crystal  space group  case  observed  theory  remark  result
HfMoO5  Pm  +1.5% biaxial strain in the (001) plane  -  DFT (PBEsol)  -  hole mass (harmonic mean over directions) 2.063 m_e; energy relative to the unstrained cell 4.551 meV/atom; mean in-plane stress, positive in tension 3.929 GPa
AlAs₃Ga₃Sb  Amm2, no. 38  -  -  DFT (PBEsol)  doubtful: the gap is so narrow that the bands may be inverted  hole mass (harmonic mean over directions) 0.068 m_e
NbOBrI  -  sheet, -0.75% biaxial strain in its plane  -  DFT (PBEsol)  -  hole mass (harmonic mean over directions) 5.744 m_e; energy relative to the unstrained cell 1.169 meV/atom; mean in-plane stress, positive in tension -0.809 N/m
Al5NP3As  Cm  -  -  DFT (PBE)  -  hole mass (harmonic mean over directions) 0.402 m_e
Na₂NbO₆Ta  R3̄, no. 148  uniaxial strain ε = -3% along [0001]  -  r2SCAN+rVV10  doubtful  hole mass (harmonic mean over directions) 3.759 m_e
GeO₄Si  Cmmm, no. 65  -  -  WC  -  hole mass (harmonic mean over directions) 1.263 m_e
BrF₅Li₆  P2/m, no. 10  pressure: 2 GPa  -  rev-vdW-DF2  doubtful  hole mass (harmonic mean over directions) 0.568 m_e
HfSSe₃Sn  P3m1, no. 156  +1% equibiaxial strain in (0001)  -  r2SCAN+D3(BJ)  -  hole mass (harmonic mean over directions) 0.306 m_e; energy relative to the unstrained cell 2.185 meV/atom; mean in-plane stress, positive in tension 1.438 GPa
Mg6ZnO7  R-3m  -0.8% uniaxial strain along [0001]  -  DFT (PBE)  -  hole mass (harmonic mean over directions) 1.937 m_e; energy relative to the unstrained cell 0.659 meV/atom; uniaxial stress, positive in tension -2.462 GPa
CuGaO₈W₂  P2, no. 3  -  -  RPBE  doubtful  hole mass (harmonic mean over directions) 3.442 m_e
SSeTe₂Zn₄  Cm, no. 8  -  -  DFT (PBEsol)  -  hole mass (harmonic mean over directions) 0.188 m_e
Cu₂GaSe₄V  I4̄, no. 82  -  -  DFT (PBEsol)  doubtful: the gap is so narrow that the bands may be inverted  hole mass (harmonic mean over directions) 1.016 m_e
Ga₃N₆Sc₂Y  C2, no. 5  +1% equibiaxial strain in (010)  -  DFT (PBEsol)  -  hole mass (harmonic mean over directions) 0.411 m_e; energy relative to the unstrained cell 2.664 meV/atom; mean in-plane stress, positive in tension 4.043 GPa
Li2TaNbO6  R3  +1.6% biaxial strain in the (0001) plane, other dimensions held  -  mBJ  -  hole mass (harmonic mean over directions) 2.658 m_e
AgTeTl  Pnma, no. 62  -0.8% equibiaxial strain in (001)  -  DFT (PBE)  doubtful  hole mass (harmonic mean over directions) 0.522 m_e
SSeZn₂  P3m1, no. 156  -  -  PBE+U  -  hole mass (harmonic mean over directions) 0.361 m_e
orthorhombic tridymite (SiO2)  C2221  -  -  r2SCAN meta-GGA  doubtful  hole mass (harmonic mean over directions) 2.701 m_e
copper iodide (CuI)  P3m1, no. 156  ε_biax = +2% in the (0001) plane, all other strains zero  unstrained CuI (F-43m): hole mass = 1.4 m_e (from emission band temperature shift, exciton-electron collision emission)  r2SCAN+D3(BJ)  -  hole mass (harmonic mean over directions) 0.761 m_e; energy relative to the unstrained cell 4.604 meV/atom; mean in-plane stress, positive in tension 1.532 GPa
cubic NaTaO3  Pm-3m  +4.5% shear strain between [110] and [001]  -  DFT-LDA  doubtful  hole mass (harmonic mean over directions) 1.610 m_e
As₃N₅  Imm2, no. 44  -  -  r2SCAN meta-GGA  -  hole mass (harmonic mean over directions) 1.388 m_e
MoO₆W  -  2D sheet, in-plane uniaxial ε = +2%, ⊥ shortest lattice translation  -  DFT (PBE)  -  hole mass (harmonic mean over directions) 1.296 m_e; energy relative to the unstrained cell 2.254 meV/atom; uniaxial stress, positive in tension 2.228 N/m
LiInSe2  Pna21  -  -  DFT (PBEsol)  -  hole mass (harmonic mean over directions) 0.590 m_e
rubidium hexafluorostannate (Rb₂SnF₆)  P3̄, no. 147  -  -  DFT-LDA  doubtful  hole mass (harmonic mean over directions) 5.469 m_e
LaMg₂O₆Ta  R3̄, no. 148  -  -  DFT (PBEsol)  doubtful  hole mass (harmonic mean over directions) 1.691 m_e
BaCaO₆Sn₂  P4/mmm, no. 123  -  -  DFT-LDA  doubtful  hole mass (harmonic mean over directions) 1.013 m_e
HgSe₄TeZn₄  Imm2, no. 44  +2.4% equibiaxial strain in (001)  -  PBE+D3  -  hole mass (harmonic mean over directions) 0.122 m_e
ClI₃Li₄  P3m1, no. 156  -  -  DFT-LDA  -  hole mass (harmonic mean over directions) 0.800 m_e; shear modulus (Hill average) 4.89 GPa; Young's modulus (Hill average) 13.37 GPa; elastic constant C11 22.76 GPa; elastic constant C12 17.49 GPa
B₆N₅P  R3, no. 146  -2.4% equibiaxial strain in (0001)  -  DFT (PBE)  -  hole mass (harmonic mean over directions) 0.764 m_e
GaInN₈Y₆  C2/m, no. 12  uniaxial strain ε = +0.8% along [010]  -  DFT-LDA  -  hole mass (harmonic mean over directions) 0.662 m_e; energy relative to the unstrained cell 0.575 meV/atom; uniaxial stress, positive in tension 1.852 GPa
Hg₃Mg₂S₅  Imm2, no. 44  -  -  DFT (PBEsol)  -  hole mass (harmonic mean over directions) 0.274 m_e
AlCu₂GaS₄  I4̄, no. 82  +1.5% equibiaxial strain in (001)  -  vdW-DF2  -  hole mass (harmonic mean over directions) 0.550 m_e; energy relative to the unstrained cell 2.348 meV/atom; mean in-plane stress, positive in tension 1.190 GPa
CdPbSSe  R3m, no. 160  +1.5% equibiaxial strain in (0001)  -  LAK  -  hole mass (harmonic mean over directions) 0.607 m_e